Computed values

Q: What does r2SCAN+rVV10 give for NH₄MnF₃ [P-43m]?
A: The cell volume per atom is 8 A^3/atom.

Q: What does r2SCAN+rVV10 give for Pb2MnTcO6 [P63mc]?
A: The cell volume per atom is 13 A^3/atom.

Q: What does DFT-r2SCAN give for LiScTiO₄ [Imma]?
A: The cell volume per atom is 11 A^3/atom.

Task: estimate the DFT-r2SCAN result for Li₇RuO₆ [R3].
Answer: cell volume per atom 9 A^3/atom